Simulation summary

substitutional Cl on a Si site at the tetragonal MoSi2(110)/bcc Ta(110) coincidence interface, area per solute 1.06 nm², surface cell ratio 3:7, relative rotation 24.7°, residual Ta strain 1.4% / -3.1%
functional: RPBE
remark: not checked against measurements; an idealized interface, with no sites tried inside the Ta
impurity segregation energy at the most favourable site with respect to a substitutional lattice site in bulk MoSi2 (negative = exothermic): -1.17 eV

C occupying Si sites at the coincidence-lattice interface of tetragonal MoSi2(110) against N-terminated TaN(0001) (WC structure), on the most open Si position, 1 solute per 0.71 nm², 4:9 surface-cell ratio, 0.1° in-plane rotation, TaN under 2.8% and 2.5% strain
functional: r²SCAN
remark: not checked against measurements; an idealized interface, with no sites tried inside the TaN
E_seg vs. substitutional solute in bulk MoSi2 (E_seg < 0: segregation favored): -0.78 eV

P substituting for Si at the (211) twin boundary in C11b MoSi2, substituting for Si 2.5 Å from the boundary plane, one solute atom per 0.85 nm²
functional: r²SCAN
remark: not checked against measurements
E_seg vs. substitutional solute in bulk MoSi2 (E_seg < 0: segregation favored): -0.03 eV

Cl substituting for Mo at the coincidence interface of tetragonal MoSi2(110) with O-terminated α-quartz SiO2(0001), substituting for Mo on the interface plane, one solute atom per 1.59 nm², matched at 9:7 surface cells, rotated by 19°, SiO2 strained by 4.4% and 4%
functional: r²SCAN
remark: not checked against measurements; an idealized interface, with no sites tried inside the SiO2; the partner has distorted; an atom of the other material was displaced; the solute relaxes over 1 Å off that site
E_seg vs. substitutional solute in bulk MoSi2 (E_seg < 0: segregation favored): -8.07 eV